| Formula | Case | Theory | Remark | Most negative segregation energy among the sites, from the most stable site in bulk Cu (negative = attractive) [eV] |
|---|---|---|---|---|
| oxygen at the symmetric [-111] tilt boundary Σ7 (321) of fcc copper | areal solute density 1.05 atoms/nm² | RPBE | the same calculation in r2SCAN missed its lab check | -0.78 |